DFT results

r2SCAN meta-GGA predicts that NiCuAl (110) (I4mm, No. 107) (6.2 Å thick) has a mean nearest-neighbour distance of 2.417 Å, a distance between the top and bottom atomic planes of the slab of 4.244 Å and a shortest interatomic distance of 2.343 Å.

HSE06 hybrid DFT predicts that N-site O (ON) (site 3 of 4) in Sc7AlN8 (P2/m, No. 10) (1 out of 16) has a calculated width of the largest electronic gap close to E_F of 1.097 eV and a calculated energy gap between occupied and unoccupied states of 0.000 eV.

HISS predicts that RaBe2P2 (100) (I4/mmm, No. 139) (7.5 Å thick) has an electron affinity of 3.57 eV.

TASK gives a neutral La vacancy in LaY3O6 (R3) (70-atom cell) a cell spin magnetic moment of 3.001 μ_B and a max. atomic spin moment m_s of 0.588 μ_B.